{"compound": "BaSrZn6In", "space_group": "No. 156", "method": "SevenNet-l3i5 (machine-learned potential)", "shear modulus (Hill average) [GPa]": 8.70, "Young's modulus (Hill average) [GPa]": 24.20, "highest zone-centre vibration of the computed cell [cm⁻¹]": 136.4, "Poisson's ratio (Hill average)": 0.391, "longitudinal speed of sound in a polycrystal [km/s]": 2.889, "transverse speed of sound in a polycrystal [km/s]": 1.221}
{"compound": "SrV3O7", "space_group": "Pmmn", "system": "P substituting for O (2-fold site), 1 in 28", "method": "N12", "net spin moment of the cell [μB]": 11, "largest spin moment on one atom [μB]": 0.974}
{"compound": "LiSn2BiSe4", "space_group": "P2/m", "system": "Zn substituting for Bi, 1 in 4", "method": "DFT-r2SCAN", "remark": "doubtful", "substitution energy [eV]": -0.04}
{"compound": "K2TiNbO6", "space_group": "No. 99", "system": "neutral potassium vacancy (site 1 of 2), 30-atom host supercell", "method": "HISS", "net spin moment of the cell [μB]": 4, "largest spin moment on one atom [μB]": 0.799}
{"compound": "NaAgV2O4F4", "space_group": "No. 13", "system": "neutral silver vacancy, 48-atom host supercell", "method": "DFT-r2SCAN", "mean outward shift of the defect site's first shell of neighbours [Å]": -0.007, "largest shift of a host atom [Å]": 0.165}
{"compound": "URhGa", "space_group": "No. 189", "method": "TM", "density of states within about 0.4 eV of the Fermi level [states/eV per atom]": 1.319, "spin polarisation near the Fermi level [%]": 47.53, "largest spin moment on one atom [μB]": 1.844}
{"compound": "GaAl5P6", "space_group": "R3", "system": "neutral Al vacancy (site 2 of 3), 48-atom cell", "method": "DFT (LDA)", "remark": "doubtful: the moment doesn't fit the electron count, so bands are partly filled on this k-mesh", "calculated widest gap near the Fermi level [eV]": 1.384, "calculated gap between filled and empty levels [eV]": 0.000}
{"compound": "GaAlSe3", "space_group": "R3c", "system": "(11-20) surface, 6.4 Å film", "method": "DFT-r2SCAN", "remark": "doubtful: the cells may differ in a second way, such as a distortion that only some of them made, so their differences needn't come from the stated change", "electron affinity [eV]": 4.72}
{"compound": "BaAgCrTe3", "space_group": "No. 11", "system": "rubidium incorporated on the barium sublattice, sublattice concentration 1/4", "method": "DFT-PBEsol", "remark": "doubtful: the moment doesn't fit the electron count, so bands are partly filled on this k-mesh", "calculated gap between filled and empty levels [eV]": 0.000}
{"compound": "delafossite copper indium oxide", "system": "palladium incorporated on the copper sublattice, sublattice concentration 1/7", "method": "DFT-PBEsol", "remark": "doubtful: the moment doesn't fit the electron count, so bands are partly filled on this k-mesh", "net spin moment of the cell [μB]": 0.778, "largest spin moment on one atom [μB]": 0.338}
{"compound": "MgLa2Cu3Zn4", "space_group": "P-4m2", "system": "neutral La-on-Mg antisite, 40-atom cell", "method": "DFT-HSE06", "density of states within about 0.4 eV of the Fermi level [states/eV per atom]": 0.586}
{"compound": "Ti4Cu2O", "space_group": "Fd-3m", "system": "H substituting for O, 1 in 4", "method": "DFT-HSE06", "substitution energy [eV]": 5.35}
{"compound": "CaAu2AgZn2", "space_group": "P-3m1", "method": "r²SCAN+SOC", "remark": "doubtful: it includes the strain energy of another functional's geometry", "formation energy [eV/atom]": -0.45}
{"compound": "AgCu3(11-20)", "space_group": "No. 166", "system": "d_slab = 6.6 Å", "method": "BEEF-vdW", "remark": "doubtful: it includes the strain energy of another functional's geometry", "surface energy [J/m2]": 1.03}
{"compound": "RhNi2Te6", "space_group": "No. 162", "method": "DFT-PBEsol", "bulk modulus [GPa]": 64}
{"compound": "Pb5Se4Te", "space_group": "I4/mmm", "system": "(110) surface, 12.4 Å film", "method": "DFT-r2SCAN", "calculated smallest direct gap [eV]": 1.135}
{"compound": "TaRu2Ge(100)", "space_group": "No. 139", "system": "d_slab = 4.1 Å", "method": "DFT-PBEsol", "surface energy [J/m2]": 2.42}
{"compound": "Au2Pd3Sn2", "space_group": "C2/m", "system": "Cd substituting for Au, 1 in 8", "method": "DFT-PBEsol", "density of states within about 0.4 eV of the Fermi level [states/eV per atom]": 0.353}
{"compound": "La6ZnIn(100)", "space_group": "No. 139", "system": "d_slab = 5.3 Å", "method": "DFT-HSE06", "remark": "doubtful: it includes the strain energy of another functional's geometry", "surface energy [J/m2]": 0.70}
{"compound": "B2 VRu(110)", "space_group": "No. 221", "system": "d_slab = 12.6 Å", "method": "SOGGA", "work function [eV]": 4.65}
{"compound": "Ag2Cu4O7F", "space_group": "No. 5", "system": "far configuration", "method": "r²SCAN+rVV10", "density of states within about 0.4 eV of the Fermi level [states/eV per atom]": 0.442, "interaction energy of the pair (negative for attraction) [eV]": -0.148}
{"compound": "ThSe (thorium monoselenide)", "space_group": "No. 221", "system": "(110) facet, d_slab = 10.2 Å", "method": "HSEsol", "calculated band gap [eV]": 0.00, "lab value": "bulk ThSe (Fm-3m): band gap 0 eV (a metal, no gap)"}
{"compound": "MgV2Cl6", "space_group": "C2/m", "system": "sheet, 2 layers", "method": "r²SCAN+D3(BJ)", "remark": "not the ground state", "electron affinity [eV]": 2.90}
{"compound": "CuNi2TeO6", "space_group": "No. 146", "system": "neutral nickel on the tellurium site, 40-atom host supercell", "method": "DFT-r2SCAN", "remark": "doubtful", "density of states within about 0.4 eV of the Fermi level [states/eV per atom]": 0.352, "spin polarisation near the Fermi level [%]": -69.15, "net spin moment of the cell [μB]": 6, "largest spin moment on one atom [μB]": 1.686}
{"compound": "WPd6Zn", "space_group": "No. 123", "system": "neutral zinc vacancy, 32-atom host supercell", "method": "DFT-r2SCAN", "density of states within about 0.4 eV of the Fermi level [states/eV per atom]": 0.468}
{"compound": "Ti5Cr(100)", "space_group": "No. 65", "system": "d_slab = 4.5 Å", "method": "DFT-r2SCAN", "work function [eV]": 3.78}
{"compound": "MgGa", "space_group": "P-6m2", "system": "(11-20) surface, 4.7 Å film", "method": "r²SCAN+SOC", "density of states within about 0.2 eV of the Fermi level [states/eV per atom]": 0.368}
{"compound": "LaAu10Ag2", "space_group": "No. 2", "system": "nickel incorporated on the gold sublattice (site 5 of 6), sublattice concentration 1/20", "method": "MACE-MPA-0 (machine-learned potential)", "substitution energy [eV]": 0.76}
{"compound": "Rb2SiH5F", "space_group": "No. 107", "system": "neutral hydrogen vacancy (site 1 of 2), 36 atoms per supercell, pure elements as reference", "method": "DFT-PBEsol", "formation energy [eV]": 1.49}
{"compound": "IrB2", "space_group": "Pmmn", "system": "(100) surface, 4.7 Å film", "method": "DFT-HSE06", "density of states within about 0.2 eV of the Fermi level [states/eV per atom]": 0.152}
{"compound": "Y2CS", "space_group": "No. 194", "system": "silicon incorporated on the carbon sublattice, sublattice concentration 1/8", "method": "DFT-HSE06", "calculated widest gap near the Fermi level [eV]": 0.227, "calculated gap between filled and empty levels [eV]": 0.227}
{"compound": "GaSnTe", "space_group": "No. 166", "system": "2D sheet, 2-layer", "method": "rVV10", "cleavage energy [J/m2]": 0.33}